DFT results

| formula | space group | theory | result |
|---|---|---|---|
| Ca₃Zn₃Ga₂ | Cmcm | r2SCAN meta-GGA | plasma frequency ω_p 3.55 eV; r.m.s. Fermi speed 4.48 ×10⁵ m/s; ρλ 19.3 ×10⁻¹⁶ Ω m²; minimum plasma frequency 2.51 eV; maximum plasma frequency 4.22 eV; resistivity scaling figure of merit ρλ for the best axis 13.4 ×10⁻¹⁶ Ω m² |
| TiCoRhAl | F-43m | r2SCAN meta-GGA | plasma frequency ω_p 3.17 eV; r.m.s. Fermi speed 3.98 ×10⁵ m/s; ρλ 20.0 ×10⁻¹⁶ Ω m² |
| LaMgAgSn₂ | I-4m2 | r2SCAN meta-GGA | plasma frequency ω_p 3.55 eV; r.m.s. Fermi speed 4.18 ×10⁵ m/s; ρλ 18.5 ×10⁻¹⁶ Ω m²; minimum plasma frequency 3.04 eV; maximum plasma frequency 4.40 eV; resistivity scaling figure of merit ρλ for the best axis 11.4 ×10⁻¹⁶ Ω m² |
| LaNiCu₁₁ | C2/m | r2SCAN meta-GGA | plasma frequency ω_p 4.10 eV; r.m.s. Fermi speed 4.84 ×10⁵ m/s; ρλ 15.4 ×10⁻¹⁶ Ω m²; minimum plasma frequency 3.35 eV; maximum plasma frequency 4.44 eV; resistivity scaling figure of merit ρλ for the best axis 13.5 ×10⁻¹⁶ Ω m² |
| Ba₂RhPd₃In₄ | P-4m2 | r2SCAN meta-GGA | plasma frequency ω_p 3.86 eV; r.m.s. Fermi speed 4.41 ×10⁵ m/s; ρλ 16.6 ×10⁻¹⁶ Ω m²; minimum plasma frequency 2.77 eV; maximum plasma frequency 4.30 eV; resistivity scaling figure of merit ρλ for the best axis 12.8 ×10⁻¹⁶ Ω m² |
| V₄Cr₂Mn₃ | P-3m1 | r2SCAN meta-GGA | plasma frequency ω_p 2.93 eV; r.m.s. Fermi speed 3.27 ×10⁵ m/s; ρλ 21.9 ×10⁻¹⁶ Ω m²; minimum plasma frequency 1.48 eV; maximum plasma frequency 3.43 eV; resistivity scaling figure of merit ρλ for the best axis 16.0 ×10⁻¹⁶ Ω m² |
| Mg4Ga5 | C2/m | r2SCAN meta-GGA | plasma frequency ω_p 5.93 eV; r.m.s. Fermi speed 9.60 ×10⁵ m/s; ρλ 14.3 ×10⁻¹⁶ Ω m²; minimum plasma frequency 5.16 eV; maximum plasma frequency 6.69 eV; resistivity scaling figure of merit ρλ for the best axis 11.6 ×10⁻¹⁶ Ω m² |
| LaAl3Si2 | P6/mmm | r2SCAN meta-GGA | plasma frequency ω_p 6.05 eV; r.m.s. Fermi speed 7.48 ×10⁵ m/s; ρλ 11.0 ×10⁻¹⁶ Ω m²; minimum plasma frequency 5.05 eV; maximum plasma frequency 7.67 eV; resistivity scaling figure of merit ρλ for the best axis 7.47 ×10⁻¹⁶ Ω m² |
| Ba₃Sr₂Al₅Sn | P-6m2 | r2SCAN meta-GGA | plasma frequency ω_p 2.17 eV; r.m.s. Fermi speed 4.32 ×10⁵ m/s; ρλ 48.1 ×10⁻¹⁶ Ω m²; minimum plasma frequency 1.90 eV; maximum plasma frequency 2.29 eV; resistivity scaling figure of merit ρλ for the best axis 42.1 ×10⁻¹⁶ Ω m² |
| Y₄Sn₃ | I-43d | r2SCAN meta-GGA | plasma frequency ω_p 0.63 eV; r.m.s. Fermi speed 2.35 ×10⁵ m/s; ρλ 397 ×10⁻¹⁶ Ω m² |
| Sr4Al3Si | Pmm2 | r2SCAN meta-GGA | plasma frequency ω_p 2.30 eV; r.m.s. Fermi speed 3.06 ×10⁵ m/s; ρλ 31.6 ×10⁻¹⁶ Ω m²; minimum plasma frequency 1.42 eV; maximum plasma frequency 2.74 eV; resistivity scaling figure of merit ρλ for the best axis 24.6 ×10⁻¹⁶ Ω m² |
| Ti₆IrSb | Pm-3 | r2SCAN meta-GGA | plasma frequency ω_p 2.31 eV; r.m.s. Fermi speed 1.65 ×10⁵ m/s; ρλ 16.9 ×10⁻¹⁶ Ω m² |
| TiNiP₂ | Pnma | r2SCAN meta-GGA | plasma frequency ω_p 3.17 eV; r.m.s. Fermi speed 3.47 ×10⁵ m/s; ρλ 18.1 ×10⁻¹⁶ Ω m²; minimum plasma frequency 2.72 eV; maximum plasma frequency 3.83 eV; resistivity scaling figure of merit ρλ for the best axis 13.1 ×10⁻¹⁶ Ω m² |
| Ca₃La₅Se₈ | R-3m | r2SCAN+rVV10 | plasma frequency ω_p 3.26 eV; r.m.s. Fermi speed 5.06 ×10⁵ m/s; ρλ 25.0 ×10⁻¹⁶ Ω m²; minimum plasma frequency 3.00 eV; maximum plasma frequency 3.38 eV; resistivity scaling figure of merit ρλ for the best axis 23.5 ×10⁻¹⁶ Ω m² |
| NiPt₅Se₁₂ | C2/m | r2SCAN+rVV10 | plasma frequency ω_p 0.69 eV; r.m.s. Fermi speed 1.93 ×10⁵ m/s; ρλ 223 ×10⁻¹⁶ Ω m²; minimum plasma frequency 0.59 eV; maximum plasma frequency 0.82 eV; resistivity scaling figure of merit ρλ for the best axis 163 ×10⁻¹⁶ Ω m² |
| TiCo₆Si₆ | P6/mmm | r2SCAN meta-GGA | plasma frequency ω_p 3.40 eV; r.m.s. Fermi speed 4.06 ×10⁵ m/s; ρλ 18.4 ×10⁻¹⁶ Ω m²; minimum plasma frequency 2.16 eV; maximum plasma frequency 5.03 eV; resistivity scaling figure of merit ρλ for the best axis 8.82 ×10⁻¹⁶ Ω m² |
| Ag₇Ga | Fm-3m | r2SCAN meta-GGA | plasma frequency ω_p 6.98 eV; r.m.s. Fermi speed 11.5 ×10⁵ m/s; ρλ 12.3 ×10⁻¹⁶ Ω m² |
| Y₂NiAg | P4/mmm | r2SCAN meta-GGA | plasma frequency ω_p 5.45 eV; r.m.s. Fermi speed 5.56 ×10⁵ m/s; ρλ 9.62 ×10⁻¹⁶ Ω m²; minimum plasma frequency 5.43 eV; maximum plasma frequency 5.50 eV; resistivity scaling figure of merit ρλ for the best axis 9.46 ×10⁻¹⁶ Ω m² |
| HfTa₄Nb₃ | P4/mmm | r2SCAN meta-GGA | plasma frequency ω_p 7.12 eV; r.m.s. Fermi speed 5.10 ×10⁵ m/s; ρλ 5.22 ×10⁻¹⁶ Ω m²; minimum plasma frequency 6.78 eV; maximum plasma frequency 7.29 eV; resistivity scaling figure of merit ρλ for the best axis 5.03 ×10⁻¹⁶ Ω m² |
| SrNi4Si4 | P42/nmc | r2SCAN meta-GGA | plasma frequency ω_p 3.52 eV; r.m.s. Fermi speed 4.34 ×10⁵ m/s; ρλ 18.5 ×10⁻¹⁶ Ω m²; minimum plasma frequency 3.06 eV; maximum plasma frequency 3.73 eV; resistivity scaling figure of merit ρλ for the best axis 16.5 ×10⁻¹⁶ Ω m² |
| CaMgAuGa | Amm2 | r2SCAN meta-GGA | plasma frequency ω_p 4.25 eV; r.m.s. Fermi speed 6.51 ×10⁵ m/s; ρλ 18.9 ×10⁻¹⁶ Ω m²; minimum plasma frequency 3.74 eV; maximum plasma frequency 4.51 eV; resistivity scaling figure of merit ρλ for the best axis 16.8 ×10⁻¹⁶ Ω m² |
| CH₃NH₃InI₃ | Pm | r2SCAN+rVV10 | plasma frequency ω_p 2.80 eV; r.m.s. Fermi speed 8.14 ×10⁵ m/s; ρλ 52.7 ×10⁻¹⁶ Ω m²; minimum plasma frequency 2.09 eV; maximum plasma frequency 3.12 eV; resistivity scaling figure of merit ρλ for the best axis 42.5 ×10⁻¹⁶ Ω m² |
| Pd₄Pt₂B | Fddd | r2SCAN meta-GGA | plasma frequency ω_p 5.05 eV; r.m.s. Fermi speed 4.06 ×10⁵ m/s; ρλ 9.67 ×10⁻¹⁶ Ω m²; minimum plasma frequency 4.97 eV; maximum plasma frequency 5.14 eV; resistivity scaling figure of merit ρλ for the best axis 9.13 ×10⁻¹⁶ Ω m² |
| La2MgRh3Sn4 | P-4m2 | r2SCAN meta-GGA | plasma frequency ω_p 3.75 eV; r.m.s. Fermi speed 4.33 ×10⁵ m/s; ρλ 16.5 ×10⁻¹⁶ Ω m²; minimum plasma frequency 2.13 eV; maximum plasma frequency 4.34 eV; resistivity scaling figure of merit ρλ for the best axis 12.9 ×10⁻¹⁶ Ω m² |